Calculated properties

compound; symmetry; system; method; remark; result
cubic Y2O3; -; fluorine at the oxygen position, net magnetization 0 μB (q = +1), 1 μB (q = 0); DD-r2SCAN; "the host also self-traps holes; such values missed their lab check"; vertical emission energy for radiative hole capture at charge state 0 4.36 eV
fluorinated (-111) surface of monoclinic HfO2 with 18.3 F atoms per nm²; -; C atom (bonded to H and 2 C, and to Hf of the surface) of intact adsorbed MgCp2, coverage 0.76 × 10¹⁴ cm⁻²; r2SCAN ΔSCF on r2SCAN+rVV10 geometries; "its lab check passed, but had no case like this; the surface is metastable, as it has a lower form; partly dissociated, with a bond stretched by over 18%; a bond of the surface opens"; C 1s core ionization energy (relative to the vacuum level of the surface with no adsorbate, calibrated using one experimental peak) 291.23 eV
bilayer of PtSSe (S-Pt-Se from the bottom) in AbC AcB stacking; -; anion positions in capital letters, lowest atomic plane first; r2SCAN+rVV10; not checked against measurements; "electrostatic potential difference (vacuum above minus vacuum below) 1339.5 mV; areal density of electrons transferred from the bottom to the top layer 3.62 ×10¹² cm⁻²"
diamond cubic Si; Fd-3m; Au on Si's site next to interstitial Li, net spin 2 μB at charge 0 and 1 μB at charge -1; HSE06; "the spin is unsure; such values missed their lab check"; emission FWHM at 0 K for hole capture in charge state -1 0.10 eV
alpha-Al2O3; R-3c; Hf on Al's site next to Si on Al's site, charge -1, spin 1/2, about C3 symmetry, nucleus: O with 4 Al at 1.83 to 1.99 Å, 4.14 Å from the atom with the most spin, mean of 3 alike; HSE06; this charge is never the stable one; "¹⁷O principal hyperfine coupling constant (smallest in magnitude) -5.11 MHz; oxygen-17 hyperfine interaction tensor eigenvalue with the middle absolute value -5.14 MHz; largest-magnitude principal value of the ¹⁷O hyperfine tensor -6.60 MHz; core-polarisation term of the isotropic ¹⁷O HFCC 0.19 MHz"
Ga-Zn-O in the amorphous phase (Ga:Zn at. ratio 1:1); -; "Ga atom (bonded to 5 O; to 4 O without the defect; 3.77 Å from the defect) at an O vacancy (charge 0; the missing O was bonded to 2 Ga and 1 Zn; nearest metals Ga at 1.5 Å, Ga at 1.6 Å, Zn at 2.3 Å, Zn at 3.3 Å and Ga at 3.6 Å)"; r2SCAN; "not checked against measurements; a learned potential made the glass; with the core hole its sign may differ"; "initial-state Ga 1s core-level shift (CLS) from the mean Ga binding energy in the defect-free film -0.12 eV; Ga 1s binding energy shift in the initial-state approximation, relative to the same atom without the defect -0.04 eV"
Mg3CdTe4; P-43m; vanadium (V, which isn't a vacancy) on Cd's site, an ordered alloy; DD-RSH-CAM; -; "shortest V–Te bond length, q = +1 2.70 Å; V off-site displacement, q = +1 0.01 Å; shortest V–Te bond length, q = 0 2.81 Å; V off-site displacement, q = 0 0.14 Å"
interstitial O near the a-SiO2/a-InGaZnO4 interface (model 2); -; 5.2 Å inside a-InGaZnO4 from interface 2, coordinated by 1 O (q = +2) or by 1 Si and 2 Zn (q = -2); HSE06; "one site in one model; the defect moves or rebonds away from this site; its depth differs with its charge; this method missed its lab check"; "(0/-2) charge transition level above the VBM of amorphous SiO2 2.34 eV; (0/-2) charge transition level below the CBM of amorphous SiO2 5.14 eV"
monoclinic ZrO2; -; sulfur at the oxygen position, charge +3, spin 1/2, on the O site with 3 Zr at a mean 2.09 Å, about C1 symmetry, nucleus: O with 4 Zr at 2.12 to 2.31 Å, 2.89 Å from the atom with the most spin; HSE06; this charge is never the stable one; "isotropic part of the ¹⁷O hyperfine tensor -5.92 MHz; anisotropic ¹⁷O hyperfine coupling constant b (A∥ = a + 2b) -3.78 MHz; electric quadrupole interaction constant eQV_zz/h of O-17 -0.68 MHz; electric field gradient asymmetry parameter 0.83; net unpaired spin inside the atomic Voronoi polyhedron 0.024 electrons; s-orbital spin population in the atom's PAW sphere 0.001 electrons"
PtAl intermetallic; P2_13; freestanding 3.9 nm (100) film, 32-atomic-layer slab, Al/Pt termination on both sides, each cleaved 0.92 Å above the next Al/Pt layer, in-plane current along the more conductive <100> direction at 300 K; RPBE on rescaled r2SCAN geometries; not checked against measurements; "G_ball/W 9.31 G₀/nm; ballistic conductance per unit cross-sectional area 0.183 ×10¹⁵ S/m²; specific ballistic conductance (G/A) divided by its bulk value 0.787; bulk-normalized conductivity (CRTA, same τ as bulk) 0.728"
diamond (C); -; substitutional silver, net magnetization 3 μB (q = 0), 2 μB (q = -1); HISS; "the spin is unsure; such values missed their lab check"; "relaxation energy in charge state 0, from the equilibrium geometry of charge state -1 0.12 eV; electron–phonon coupling strength (Huang–Rhys factor) in charge state 0, from the geometry of charge state -1 2.9; energy of the effective phonon mode at charge 0, 1D configuration coordinate for the 0/-1 transition 40 meV; relaxation energy in charge state -1, from the equilibrium geometry of charge state 0 0.13 eV; electron–phonon coupling strength (Huang–Rhys factor) in charge state -1, from the geometry of charge state 0 3.0; energy of the effective phonon mode at charge -1, 1D configuration coordinate for the 0/-1 transition 43 meV"
homogeneous gas reaction in which IrCl(CO)2 oxidatively adds CH4 to afford IrH(CH3)Cl(CO)2; -; -; ωB97M-V//ωB97X-D3(BJ); this method missed its lab check on activation energies; Δ‡H at 298 K (singlet PES, referenced to separated reactants) 30.2 kJ mol⁻¹
gaseous C3F8; -; name: octafluoropropane; G0W0@ωB97X-D3(BJ)//ωB97X-D3(BJ); -; "vertical ionization energy from occupied level 1 (counted from the HOMO, degenerate levels as one) 13.9 eV; vertical ionization energy from occupied level 2 (counted from the HOMO, degenerate levels as one) 15.7 eV; vertical ionization energy from occupied level 3 (counted from the HOMO, degenerate levels as one) 16.2 eV; vertical ionization energy from occupied level 4 (counted from the HOMO, degenerate levels as one) 16.5 eV; vertical ionization energy from occupied level 5 (counted from the HOMO, degenerate levels as one) 17.1 eV; vertical ionization energy from occupied level 6 (counted from the HOMO, degenerate levels as one) 17.7 eV"
reaction MoO(acac)2(OH)* + H* → MoO(acac)2* + H2O* on Mo(111); -; acac: acetylacetonate; optB88-vdW//rev-vdW-DF2; "the same calculation in rev-vdW-DF2 missed its lab check; close to its periodic image, so may depend on the cell's size; the barrier may be far too high, as the path may not begin at the reactant's lowest pose; only an estimate, as no saddle converged"; barrier height from the separately adsorbed reactants 2.74 eV
BP; F-43m; copper interstitial at the P-core 30-degree Shockley partial, Burgers vector 1/6⟨112⟩, line along ⟨110⟩, glide plane (111), core structure: glide set, with its core atoms paired along the line, one defect per 12.8 Å of line; HSE06 on r2SCAN geometries; "not checked against measurements; includes the potential of a charged line, which depends on the cell"; (+1/-1) transition level above the bulk valence band maximum for the defect at the dislocation core 0.78 eV
Mo_Co at the Si-terminated CoSi2(111)/N-terminated WC-type TaN(0001) coincidence interface; -; area per solute 0.86 nm², supercell with 7:12 surface cells, rotation angle 10.9°, in-plane strains in TaN of -2.2% and -2.2%; r2SCAN; "this method missed its lab check; an idealized interface, with no sites tried inside the TaN; a lower structure may exist; the clean interface may be only metastable; the conductor would break within itself first; the fracture surfaces are metastable"; "change in Griffith work of interfacial separation per solute atom (Rice-Wang, negative if embrittling), solute on the TaN fracture surface 0.14 eV; shift in the work of separation per unit interface area due to segregation, for cleavage leaving the solute on TaN 0.03 J/m²"
short-circuited TiN(111)/Hf0.5Zr0.5O2(001)/TiN(111) capacitor with a polar Pca2_1 film and Ti-terminated electrodes; -; 8 cation planes thick, ordered alloy, rock-salt TiN strained to fit the film, abrupt single-domain model, polarization counted from cubic fluorite, with Zr in place of all the outermost cations at its top interface; PBEsol with a finer k-mesh on r2SCAN+rVV10 geometries; not checked against measurements; areal energy difference ΔE/A (polarised up minus polarised down) 0.10 J/m²
bare Ta(110); -; reaction SiH3(NiPr2) → SiH3* + NiPr2* (dissociative adsorption), 1.23 nm² cell; r2SCAN+rVV10; other bonds change too; ZPE contribution to the overall reaction energy, from the separated reactants to the product -0.13 eV
10-cation-layer rutile (P42/mnm) TiO2(001) slab in vacuum; -; (2×2) surface cell, 3 extra O in peroxide form per face per 84 Å²; r2SCAN+rVV10; not checked against measurements; "effective co-ordination number of cation layer 1, counting inwards from each face and averaging the two 4.6; effective co-ordination number of cation layer 2, counting inwards from each face and averaging the two 5.0; effective co-ordination number of cation layer 3, counting inwards from each face and averaging the two 5.5; effective co-ordination number of cation layer 4, counting inwards from each face and averaging the two 5.7; effective co-ordination number of cation layer 5, counting inwards from each face and averaging the two 5.7"
amorphous SiO2 with one OH group to six Si (modelled as Si36O75H6); -; one Cl2 molecule, at one cell's lowest site, centred 3.03 Å from the nearest atom of the undisturbed glass, closest contact Cl to H 2.29 Å; r2SCAN+rVV10; "not checked against measurements; the glass is a bond-switching model"; "binding energy of the dissolved species in the host (free gas as zero, negative if bound) -0.62 eV; ZPE term in the dissolution energy 0.03 eV"
AlN(10-10) with 1 ML OH atop surface Al and 1 ML H atop surface N (one per site); -; band of the O-H stretch of weakly hydrogen-bonded OH bonded to Al (one mode per cell) at the reacting site after the step O-H* + HfCl4 → O-HfCl3* + HCl, in-plane cell area of 0.9 nm²; r2SCAN+rVV10; "the product may have lower forms; rough for a hydrogen-bonded group"; anharmonic wavenumber ν̃_anh (Morse approximation) 3640 cm-1
amorphous Al3O3N; -; reaction Al-O + HCl → Al-Cl + H-O of one molecule with one Al-O bond, at one 1.76 Å bond picked as typical, with the attacked Al bonded to 2 O and 2 N, and the leaving O to 3 Al at angles of 93° and 137° to the bond; r2SCAN+rVV10; "not checked against measurements; a learned potential made the glass; the search is unsure in glasses with a metal"; insertion energy of the intact molecule from the gas phase to a site beside the bond in the empty glass 3.55 eV
bare β-Ga2O3(010); -; "surface Ga atom (bonded to 5 O; 1.8 Å below the adsorbate-free surface's top heavy atom) beside reacted SiH2Cl2 (split into SiH2 (on O) and 2 × Cl (on Ga)), coverage 0.73 per nm²"; PBEsol ΔSCF on r2SCAN+rVV10 geometries; "its lab check passed, but had no case like this; the surface is metastable, as it has a lower form; its calibration, in a metal, may not carry over; other products may be lower"; Ga 2p3/2 core ionization energy (relative to the vacuum level of the surface with no adsorbate, calibrated using one experimental peak) 1123.56 eV
Co at the Σ9 (114)[1-10] symmetric tilt grain boundary in fcc Rh; -; with 0.82 solute atoms per square nanometre; r2SCAN; this method missed its lab check; segregation energy at the most stable site, relative to the most stable site in bulk Rh (negative = bound) -0.19 eV